- HfPd5 (space group C2/m, No. 12), (1 0 0) surface: r2SCAN+rVV10 surface energy per unit area 1.91 J/m2